Computed values

BiLiF6 (space group R-3) by DFT (PBEsol) → lowest optical phonon at the zone centre (negative if imaginary) 97.88 cm⁻¹, mean electronic relative permittivity 2.457, long-wavelength refractive index (mean over directions) 1.567, birefringence (extraordinary less ordinary index) 0.006
L12 Co3Ta by DFT (r2SCAN) → lowest optical phonon at the zone centre (negative if imaginary) 176.1 cm⁻¹
V2LaKO6 (space group P4/mmm) by MACE-MPA-0 (machine-learned potential) → lowest optical phonon at the zone centre (negative if imaginary) -186.9 cm⁻¹
Ta2Nb2CN3 (space group P3m1) by PET-OMat-S (machine-learned potential) → lowest optical phonon at the zone centre (negative if imaginary) 87.65 cm⁻¹